Simulation summary

crystal & space group & case & functional & result \\
\hline
Zr3NiO & Cmcm & -1% biaxial strain in the (001) plane & PBEsol & density of states within about 0.2 eV of the Fermi energy 0.649 states/eV per atom; ΔE vs. the undeformed cell 3.132 meV atom⁻¹; mean biaxial stress (tension positive) -3.280 GPa \\
Tl$_{2}$SrPbBr$_{6}$ & R3 & - & SevenNet-l3i5 (machine-learned potential) & formation enthalpy -1.4 eV/atom \\
TiIrAs & P-62m & - & HSE06 & formation enthalpy -0.8 eV/atom \\
CdGaBiTe & R3m & - & PET-OMAD-S (machine-learned potential) & C$_{44}$ 14.31 GPa; ν (Hill average) 0.321; longitudinal sound velocity v$_{l}$ (polycrystalline) 3.077 km/s; S-wave velocity of the polycrystalline material 1.580 km/s; θ$_{D}$ from the mean sound velocity 164.5 K \\